We ran PBE on CoPdB (space group Ima2) and found that its density of states within about 0.2 eV of the Fermi level is 0.945 states/eV per atom, its spin polarisation near the Fermi level is -44.75 % and its largest spin moment on one atom is 0.775 μB. We ran PBE+D3(BJ) on SiSe2 (space group P42/mnm) and found that its density of states within about 0.2 eV of the Fermi level is 0.216 states/eV per atom. We ran r2SCAN on Ta (space group Im$\bar{3}$m, #229) and found that its density of states within about 0.2 eV of the Fermi level is 1.256 states/eV per atom, its mean Fermi velocity is 6.175 10⁵ m/s, its Drude plasma energy (mean over directions) is 8.852 eV and its resistivity times mean free path, ρλ (mean over directions) is 4.332 10⁻¹⁶ Ω m². Experiment gives it a plasma energy of 6.2 eV. We ran r²SCAN+rVV10 on SiC (space group P63/mmc) and found that its density of states within about 0.2 eV of the Fermi level is 0.084 states/eV per atom. When GeSi$_5$W$_3$ (space group Fmm2, #42) is calculated with PBEsol (remark: doubtful: the average over energy may be far from the value at the Fermi level itself, and can even change the other way), the density of states within about 0.2 eV of the Fermi level is 0.097 states/eV per atom. We ran r2SCAN on CGeOSn (space group P3m1, #156) (remark: doubtful) and found that its density of states within about 0.2 eV of the Fermi level is 0.057 states/eV per atom. We ran PBEsol on CGeSi$_2$ (space group R3m, #160) (+1% [0001] uniaxial strain) and found that its density of states within about 0.2 eV of the Fermi level is 0.232 states/eV per atom. When CoNiPt (space group Imm2, #44) (+1.5% strain along [100], no Poisson relaxation) is calculated with PBEsol, the density of states within about 0.2 eV of the Fermi level is 0.980 states/eV per atom, the mean Fermi velocity is 3.144 10⁵ m/s, the spin polarisation near the Fermi level is -62.27 %, the largest spin moment on one atom is 1.842 μB, the energy relative to the unstrained cell is 3.562 meV/atom and the uniaxial stress, positive in tension is 6.311 GPa. We ran PBEsol on AuCdPb8 (space group C222) (remark: doubtful) and found that its density of states within about 0.2 eV of the Fermi level is 0.395 states/eV per atom. We ran LDA (VWN) on CNbSiV (space group P4/mmm, #123) and found that its density of states within about 0.2 eV of the Fermi level is 0.670 states/eV per atom and its mean Fermi velocity is 4.279 10⁵ m/s. When CsCl-type RuTi is calculated with PBEsol, the density of states within about 0.2 eV of the Fermi level is 0.267 states/eV per atom and the mean Fermi velocity is 6.651 10⁵ m/s. When AgBiIN (space group Pm, #6) (at 1.5 GPa) is calculated with PBE, the density of states within about 0.2 eV of the Fermi level is 0.251 states/eV per atom. When NO$_2$RuSr (space group P4/mmm, #123) is calculated with PBE, the density of states within about 0.2 eV of the Fermi level is 0.589 states/eV per atom, the spin polarisation near the Fermi level is -17.96 % and the largest spin moment on one atom is 0.441 μB. We ran MS2 on CuLiSn (space group P6$_3$/mmc, #194) (remark: doubtful) and found that its density of states within about 0.2 eV of the Fermi level is 0.244 states/eV per atom. When Mn6ZnGeC2 (space group P4/mmm) (+6.75% shear strain between [100] and [001]) is calculated with PBE, the density of states within about 0.2 eV of the Fermi level is 0.721 states/eV per atom, the spin polarisation near the Fermi level is -40.58 % and the largest spin moment on one atom is 2.167 μB. When hcp Sn (space group P6$_3$/mmc, #194) is calculated with LDA, the density of states within about 0.2 eV of the Fermi level is 0.562 states/eV per atom. When NiSi$_2$ (space group Fm$\bar{3}$m, #225) is calculated with PBEsol, the density of states within about 0.2 eV of the Fermi level is 0.298 states/eV per atom and the mean Fermi velocity is 6.650 10⁵ m/s. When L12 Ag$_3$Au (same cell size and shape as Ag$_3$In) is calculated with rSCAN, the density of states within about 0.2 eV of the Fermi level is 0.264 states/eV per atom. When ScNbZr2H6 (space group Amm2) (at 1.5 GPa) is calculated with PBE, the density of states within about 0.2 eV of the Fermi level is 0.556 states/eV per atom. When Se$_4$SnTa (space group P$\bar{3}$m1, #164) is calculated with LDA, the density of states within about 0.2 eV of the Fermi level is 0.345 states/eV per atom. When NbN (space group Fm-3m) is calculated with PBEsol, the density of states within about 0.2 eV of the Fermi level is 0.502 states/eV per atom. We ran PBEsol on B2 CuZn and found that its density of states within about 0.2 eV of the Fermi level is 0.245 states/eV per atom, its mean Fermi velocity is 13.53 10⁵ m/s, its shear modulus (Hill average) is 38.23 GPa, its Young's modulus (Hill average) is 104.8 GPa, its elastic constant C11 is 144.0 GPa and its elastic constant C12 is 130.6 GPa. In experiments on it, the shear modulus is 36.9 GPa (298 K, Hill average of single-crystal elastic constants, ultrasonic), the C11 is 127.9 GPa (beta-brass, single crystal, 298 K, ultrasonic pulsing) and the C12 is 109.7 GPa (single crystal). In experiments on CuZn (bcc), the Young's modulus is 98.067 GPa (polycrystal). We ran PBEsol on As$_2$Sb$_2$Zn$_4$Zr (space group P4/mmm, #123) ((001) plane strained biaxially by -1.5%) and found that its density of states within about 0.2 eV of the Fermi level is 0.323 states/eV per atom and its mean in-plane stress, positive in tension is -1.997 GPa. We ran PBE on Co$_2$NiSi$_6$ (space group I4/mmm, #139) (+2% [110] uniaxial strain) and found that its density of states within about 0.2 eV of the Fermi level is 0.254 states/eV per atom, its energy relative to the unstrained cell is 2.102 meV/atom and its uniaxial stress, positive in tension is 2.337 GPa. We ran LDA on CuZr$_2$ (space group I4/mcm, #140) and found that its density of states within about 0.2 eV of the Fermi level is 1.270 states/eV per atom. When Co$_3$Fe$_5$Pt$_2$ (space group P4/mmm, #123) ((001) plane strained biaxially by -2%) is calculated with PBEsol, the density of states within about 0.2 eV of the Fermi level is 0.793 states/eV per atom, the spin polarisation near the Fermi level is -54.23 %, the largest spin moment on one atom is 2.828 μB and the mean in-plane stress, positive in tension is -4.034 GPa. We ran r2SCAN on C$_5$Hf$_4$Ti (space group Immm, #71) and found that its density of states within about 0.2 eV of the Fermi level is 0.121 states/eV per atom. We ran PBEsol on Pd$_2$Si (space group P6$_3$/mmc, #194) and found that its density of states within about 0.2 eV of the Fermi level is 0.441 states/eV per atom. We ran PBE on rock salt CTa and found that its density of states within about 0.2 eV of the Fermi level is 0.319 states/eV per atom and its mean Fermi velocity is 9.505 10⁵ m/s. When LaAu (space group Cmcm) is calculated with SCAN, the density of states within about 0.2 eV of the Fermi level is 0.648 states/eV per atom and the mean Fermi velocity is 4.930 10⁵ m/s. We ran PBE on Al$_2$PdTi (space group Fm$\bar{3}$m, #225) (at 4.5 GPa) and found that its density of states within about 0.2 eV of the Fermi level is 0.969 states/eV per atom, its mean Fermi velocity is 2.433 10⁵ m/s and its spin polarisation near the Fermi level is 24.10 %. We ran rVV10 on C$_3$GePb$_4$ (space group R3m, #160) and found that its density of states within about 0.2 eV of the Fermi level is 0.239 states/eV per atom.